Calculated properties

Task: estimate the r2SCAN+rVV10 result for InSSm$_{3}$ (Pnma) (remark: 4f levels left out).
Answer: calculated band gap 0.00 eV

Task: estimate the r2SCAN+rVV10 result for As$_{3}$LiSi$_{2}$ (Cmc2$_{1}$).
Answer: calculated band gap 1.37 eV

Task: estimate the r2SCANh result for CsLu4Ga3Hf2O15 (P3).
Answer: calculated band gap 4.70 eV

Q: What does r2SCAN+U give for MoO$_{6}$W (R-3)?
A: The calculated band gap is 1.13 eV.

Q: What does DD-r2SCANH with spin-orbit coupling give for CsGa$_{3}$S$_{5}$ (P2$_{1}$/c)?
A: The calculated band gap is 4.90 eV.

Q: What does hybrid DFT (HSE06) give for Al$_{3}$ClK$_{2}$O$_{12}$Si$_{3}$Tl$_{2}$ (P23)?
A: The calculated band gap is 5.48 eV.

Q: What does hybrid DFT (HSE06) give for Mg3BN3 (P63/mmc)?
A: The calculated band gap is 2.53 eV.

Q: What does TASK give for Lu$_{6}$N$_{9}$NaSn$_{2}$ (P-31m)?
A: The calculated band gap is 2.00 eV.

Q: What does hybrid DFT (HSE06) give for Cd$_{2}$IP (I-42d)?
A: The calculated band gap is 1.99 eV.

Q: What does hybrid DFT (HSE06) give for BeCu$_{2}$S$_{4}$Si (I-4)?
A: The calculated band gap is 3.06 eV.

Task: estimate the hybrid DFT (HSE06) result for Ba2RuC18H18Cl6 (P-1).
Answer: calculated band gap 3.29 eV

Task: estimate the DFT (r2SCAN) result for CoPtSi (Pnma).
Answer: calculated band gap 0.00 eV

Task: estimate the SCAN result for BaPbMnTcO6 (F-43m).
Answer: calculated band gap 0.19 eV

Task: estimate the DD-r2SCANH with spin-orbit coupling result for KTlSe (P21/m).
Answer: calculated band gap 2.42 eV

Q: What does r2SCAN+rVV10 give for B$_{5}$F$_{6}$N$_{5}$NaP (P1)?
A: The calculated band gap is 4.20 eV.

Q: What does r2SCAN+rVV10 give for Al$_{2}$P$_{2}$PbS$_{8}$Te$_{2}$ (P1)?
A: The calculated band gap is 1.13 eV.